With SCAN, we obtain for Ta replacing Hf in cubic Laves phase V<sub>2</sub>Hf (1 out of 8) (remark: doubtful: it includes the strain energy of another functional's geometry) a substitution energy of -0.37 eV.
Calculations on Sb replacing Te in HgCdTe<sub>2</sub> (P-4m2, No. 115) (1 out of 16) with r²SCAN yield a substitution energy of 1.24 eV.
With GGA-PBE, we obtain for Cu substituting for Co in CoNi2Si6 (P-3m1) (1 in 4) (remark: doubtful) a substitution energy of 2.32 eV.
Calculations on N replacing O (site 2 of 3) in TiSi<sub>3</sub>O<sub>8</sub> (Immm, No. 71) (1 out of 24) with r2SCAN+rVV10 (remark: doubtful: it includes the strain energy of another functional's geometry) yield a substitution energy of 4.84 eV.